compound	space group	case	measured	method	remark	result
Hg5ZnS2Te4	P3m1	-	-	Stillinger-Weber (force field)	-	elastic constant C44 16.04 GPa; Poisson's ratio (Hill average) 0.349; longitudinal speed of sound in a polycrystal 3.073 km/s; transverse speed of sound in a polycrystal 1.480 km/s; elastic Debye temperature 160.1 K
Pt1 Si3 Sr1	I4mm	-	-	mBEEF	-	volume 18.2 Å³/atom
Ge4 Hf1 V4 Zr3	I4mm	-	-	SOGGA	-	density of states within about 0.4 eV of the Fermi level 0.484 states/eV per atom
As2 H2 O6 Ti1	P3̄	-	-	r2SCAN+D3(BJ)	-	static dielectric constant 12.9
Ge1 Te2	Pbcn	-	-	r2SCAN	-	formation energy 0.10 eV/atom
Ir1 Pd1 Pt2	P4/mmm	cell parameters taken from CoPt₂Pd	-	HSE06	-	computed band gap 0.00 eV
Ga2Al2PSb3	R3m	-	-	LDA	doubtful: it includes the strain energy of another functional's geometry	formation energy -0.14 eV/atom
Mg1 Mn1 O2 Se2 Sr2	Cm	-	-	PET-OMat-S (machine-learned potential)	-	elastic Debye temperature 290.2 K
AgNi2VS4	P-42m	-	-	r2SCAN	-	volume 20.7 Å³/atom
Al3 Co1 Cu3 Ni2 Zn3	Cmm2	-	-	PBEsol+DMFT	-	largest lasting moment of a d shell in the paramagnet 0.365 μB; largest instantaneous moment of a d shell 1.335 μB; mass enhancement of the quasiparticles 1.325
Br4 In1 Na2 Tl1	P2/m	+1.5% axial strain in the [100] direction	-	r2SCAN	without LO-TO splitting	highest zone-center phonon frequency 151 cm-1
Br4 Cd1 Cl2 Ir1 Rb1	C2	-	-	r2SCAN	-	lattice constant a 6.669 Å; lattice constant b 11.85 Å; lattice constant c 7.520 Å; density 4.371 g/cm³; mean distance to the nearest neighbour 2.552 Å; β of the conventional cell 93.53 °
Ga1 Mn1 V1	I4mm	-	-	HSE06	-	density of states within about 0.2 eV of the Fermi level 0.557 states/eV per atom; mean Fermi velocity 4.219 10⁵ m/s; shear modulus (Hill average) 115.2 GPa; Young's modulus (Hill average) 290.1 GPa; elastic constant C11 353.9 GPa; elastic constant C12 144.1 GPa
Li4 N2 Zn1	R3̄m	-	-	r2SCAN50	-	computed smallest direct gap 5.810 eV
Al1 Ge1 O3	P3̄1m	under 2.5 GPa	-	PBEsol	-	computed band gap 3.48 eV
B6 Mo1 V2	P6/mmm	-	-	PBEsol	-	phonon-limited resistivity at 300 K 20.1 μΩ cm
F2 O6 P2 Te1	P3̄	-	-	r2SCAN+D3(BJ)	-	computed band gap 4.26 eV
Ga1 O8 P1 V2	C2/m	cell parameters taken from AlGaV₂O₈	-	r2SCAN	-	net magnetic moment 0.17 μB/atom
Co2 Cu1 Mg3	Cmmm	-	-	r2SCAN+rVV10	-	formation energy 0.25 eV/atom
SrCa2Ga4	Immm	+2.4% biaxial strain in the (001) plane	-	HSE06	-	density of states within about 0.2 eV of the Fermi level 0.404 states/eV per atom; energy relative to the unstrained cell 8.846 meV/atom; mean in-plane stress, positive in tension 2.067 GPa
2H-GaSb	-	-	GaSb (F-43m): longitudinal speed of sound = 4.26 km/s (298 K), transverse speed of sound = 2.52 km/s, Debye temperature = 265 K	r2SCAN	-	longitudinal speed of sound in a polycrystal 4.239 km/s; transverse speed of sound in a polycrystal 2.494 km/s; elastic Debye temperature 268.4 K
Ga3 N1 P2	Imm2	-	-	PBEsol	-	volume 16.8 Å³/atom
CuAu-ordered GaAlN2	P-4m2	-	-	r2SCAN	-	volume 10.9 Å³/atom
Bi1 O2 Se1 Y1	Cmcm	-	-	MACE-MPA-0 (machine-learned potential)	-	transverse speed of sound in a polycrystal 1.659 km/s; elastic Debye temperature 210.3 K
Ca2Ti2SnSiO10	C2	+2.25% biaxial strain in the (010) plane, other dimensions held	-	HSE06	-	lowest optical phonon at the zone centre (negative if imaginary) -256.8 cm⁻¹
La2Pt	I4/mcm	-	-	r2SCAN+rVV10	-	density of states within about 0.2 eV of the Fermi level 1.030 states/eV per atom
Al2 As1 Ga2 N2 Sb1	Pmm2	-	-	PET-MAD-S 1.6 (machine-learned potential)	-	highest zone-centre vibration of the computed cell 761.6 cm⁻¹
Ba1 Cu1 Ge3	I4mm	-	-	AM05	-	volume 20.5 Å³/atom
Mg1 O4 S1	I4̄	-	-	SevenNet-0 (machine-learned potential)	-	lowest optical phonon at the zone centre (negative if imaginary) 81.08 cm⁻¹
W2Al2S5O3	Imm2	-	-	HSE06	-	volume 15.5 Å³/atom
ordered MgSe₀.₈Te₀.₂	R3m	-	-	LDA	-	computed band gap 1.26 eV
Ni1 Pt7	Fm3̄m	-	-	r2SCAN	-	volume 14.9 Å³/atom